Formula; Space group; Case; Theory; Remark; Result
zincblende AlP; F-43m; Ag_{Al}; DD-RSH-CAM; -; emission width at 300 K (electron capture at charge 0) 0.25 eV
MgZn7Se8; F-43m; Sn_{Zn}, an ordered alloy, on the 4b site with 4 Se neighbours at a mean 2.47 Å; DD-RSH-CAM; -; emission width at 300 K (hole capture at charge +1) 0.40 eV
InAlP2; P-4m2; C on In's site; DD-RSH-CAM; "a charge may not be stable; this method missed its lab check on levels"; emission width at 300 K (hole capture at charge 0) 0.52 eV
MgZn3Se4; P-43m; P_{Mg}, an ordered alloy; hybrid DFT (HSE06); -; emission width at 300 K (hole capture at charge 0) 0.54 eV
ordered inverse spinel Zn2SnO4; P4_122; Be_{Zn}, on the 4a site with 6 O neighbours at a mean 2.13 Å; DD-RSH-CAM; -; emission width at 300 K (electron capture at charge +1) 0.72 eV
ZrSiO4; I41/amd; Pd on Si's site; hybrid DFT (HSE06); -; emission width at 300 K (hole capture at charge -2) 0.67 eV
zincblende GaP; F-43m; Pt_{i}; DD-RSH-CAM; "a lower state may be missing; this method missed its lab check on levels"; emission width at 300 K (electron capture at charge +1) 0.28 eV
normal spinel MgAl2O4; -; Pt_{Mg}; DD-RSH-CAM; -; emission width at 300 K (electron capture at charge +1) 0.80 eV